compound	symmetry	system	functional	remark	result	measured
TiNiSi4	R-3m	neutral Si-on-Ti antisite, 24-atom cell	LAK	-	mean density of states in a window of roughly ±0.4 eV centred on E$_{F}$ 0.313 states/eV per atom	-
rhombohedral Al$_{4}$C$_{3}$	-	-	LAK	doubtful: it includes the strain energy of another functional's geometry	ΔE$_{f}$ -0.21 eV atom⁻¹	formation enthalpy = -209 kJ/mol (298 K)
WMoSe4	P-3m1	P substituting for Se (site 2 of 4), 1 in 24	PBE+D3(BJ)	-	lattice parameter a 3.281 Å; lattice parameter c 25.23 Å; doped-site bond distance d$_{avg}$, averaged over the 3 nearest neighbours 2.425 Å; change in average atomic volume -1.019 %	-
ordered WS$_{1.25}$Se$_{0.75}$	Cm	neutral Se vacancy ($\mathrm{V_{Se}}$) (site 2 of 3), 24-site supercell, all Δμ = 0 relative to the elemental phases	MACE-MPA-0+D3(BJ) (machine-learned potential)	-	formation energy E$_{f}$ 2.89 eV	-
thiospinel CuTi$_{2}$S$_{4}$	Fd-3m	-	DFT-PBEsol	doubtful	mean density of states in a window of roughly ±0.4 eV centred on E$_{F}$ 0.476 states/eV per atom	-
ordered In$_{0.5}$Ga$_{0.5}$Se$_{0.5}$Te$_{0.5}$	P3m1	two-dimensional crystal, thickness of 2 layers	DFT-HSE06	-	theoretical bandgap 1.79 eV	-
TiSi$_{2}$	-	slab cut parallel to the (001) plane, around 7 angstroms thick, outermost silicon swapped out for aluminum	DFT-r2SCAN	-	work function Φ 4.50 eV	-
simple cubic Ge	Pm-3m	neutral B in an interstitial position ($\mathrm{B_{i}}$), 32-site supercell, all Δμ = 0 relative to the elemental phases	DFT-r2SCAN	-	formation energy E$_{f}$ 2.07 eV	-
WMoN2	P3m1	Sb substituting for Mo, 25% Sb	DFT-r2SCAN	doubtful: the average over energy may be far from the value at the Fermi level itself, and can even change the other way	mean density of states in a window of roughly ±0.4 eV centred on E$_{F}$ 0.528 states/eV per atom	-
NbMoCN	P63mc	-	PET-MAD-S 1.6 (machine-learned potential)	-	lowest optical phonon frequency at Γ (imaginary shown as negative) 110.4 cm^-1	-
Hf$_{2}$ZrC$_{3}$	P-3m1	-	optB88-vdW	doubtful: it includes the strain energy of another functional's geometry	ΔE$_{f}$ -1.13 eV atom⁻¹	-
ordered Al$_{0.5}$In$_{0.5}$	P4/mmm	-	DFT-PBEsol	-	mean density of states in a window of roughly ±0.4 eV centred on E$_{F}$ 0.438 states/eV per atom	-
Sn$_{7}$Ge$_{3}$Si$_{2}$	P3m1	-	DFT (LDA)	-	theoretical HOMO-LUMO energy gap ΔE$_{HL}$ 0.000 eV	-
ordered MgCl$_{1.5}$Br$_{0.5}$	P-6m2	-	revTPSS	doubtful	m$_{h}$* (harmonic average over directions) 3.158 m_0	-
defect chalcopyrite ZnGa$_{2}$Te$_{4}$	-	-	DFT-PBEsol	-	mean atomic volume 29.6 Å³/atom	-
CuBiTeSe	Pmc2$_{1}$	(010)-oriented surface, film thickness 4.4 Å	PW91	-	theoretical direct band gap 0.820 eV	-
wurtzite CdTe	P6$_{3}$mc	neutral Cd-on-Te antisite defect ($\mathrm{Cd_{Te}}$), supercell size: 36 atoms, chemical potential limit: Te-rich	DFT-PBE	-	formation energy E$_{f}$ 3.75 eV	-
In$_{3}$Ga$_{2}$AlN$_{6}$	P3m1	neutral N vacancy ($\mathrm{V_{N}}$) (site 2 of 6), 36-site supercell, all Δμ = 0 relative to the elemental phases	AM05	doubtful: it includes the strain energy of another functional's geometry	formation energy E$_{f}$ 1.43 eV	-
ordered AlP$_{0.4}$As$_{0.6}$	R3m	(11-20)-oriented surface, film thickness 6.0 Å	DFT-PBE	-	VBM depth below vacuum 5.42 eV	-
orthorhombic tridymite (SiO2)	C2221	(110) surface, 13.0 Å film	DFT-r2SCAN	-	VBM depth below vacuum 7.24 eV	SiO2 (amorphous): ionisation energy = 9.4 eV
Li$_{2}$TeO$_{3}$	C2/c	two-dimensional crystal, thickness of 2 layers	PBE+D3(BJ)	-	mean distance to the closest neighbouring atom 1.902 Å; out-of-plane distance between the outermost atoms 10.88 Å; mean spacing of neighbouring layers 6.498 Å	-
Mg$_{2}$SnS$_{3}$	Immm	-	DFT-r2SCAN	-	bulk modulus B 69 GPa	-
chalcopyrite ZnSiAs$_{2}$	-	(110)-oriented surface, film thickness 5.9 Å	DFT-PBEsol	-	CBM depth below vacuum 5.14 eV	-
ordered InP$_{0.8}$As$_{0.2}$	R3m	-	PET-OMat-S (machine-learned potential)	without LO-TO splitting	highest phonon wavenumber at q = 0 (without LO–TO splitting) 314 cm^-1	-